Computed values

When Ni(iPr-DAD)2/Si₂H₆ thermal ALD of NiSi₂ on Si-terminated NiSi₂(111) (doses: 10 Pa for 2 s then 100 Pa for 10 s, with 5 s purges, iPr-dad: 1,4-diisopropyl-1,4-diazabutadiene) is calculated with a mean-field microkinetic model on optB88-vdW//rev-vdW-DF2 (worse than guessing on published processes) (remark: this model missed its lab check; growth from the precursor alone may be false; the model has no sink for the precursor's carbon, so any that stays limits growth; no growth of NiSi2, with solid C favoured; that may be false, as this functional puts deposition too far uphill; not yet steady), the net Ni growth per cycle at 300 °C is 0.0052 atoms/nm² and the net Si growth per cycle at 300 °C is 0.010 atoms/nm².
We ran a mean-field microkinetic model on optB88-vdW//rev-vdW-DF2 (worse than guessing on published processes) on thermal ALD of NiSi on Ni/Si-terminated NiSi(111) from Ni(iPr-dad)2, then SiH3Cl (doses: 10 Pa for 2 s then 100 Pa for 10 s, with 5 s purges, iPr-dad: 1,4-diisopropyl-1,4-diazabutadiene) (remark: this model missed its lab check; growth from the precursor alone may be false; the model has no sink for the precursor's carbon, so any that stays limits growth; no growth of NiSi, with solid C favoured; that may be false, as this functional puts deposition too far uphill) and found that its net Ni growth per cycle at 400 °C is 0.016 atoms/nm² and its net Si growth per cycle at 400 °C is 0.032 atoms/nm².
When Ni₂Si growth by thermal ALD from alternating pulses of Ni(CO)₄ (first) and SiH₃Cl (second) on a δ-Ni₂Si(100) substrate with Ni termination (cell axes b < a < c) (doses: 10 Pa for 2 s then 100 Pa for 10 s, with 5 s purges) is calculated with a mean-field microkinetic model on optB88-vdW//rev-vdW-DF2 (worse than guessing on published processes) (remark: this model missed its lab check; growth from the precursor alone may be false; the model has no sink for the precursor's carbon, so any that stays limits growth; saturation is unsure, as dense layers rebuild the surface; unlimited, CVD-like growth from an endless supply of gas, off the film's composition, with solid C favoured), the net Ni growth per cycle at 400 °C is 160000 atoms/nm² and the net Si growth per cycle at 400 °C is 310000 atoms/nm².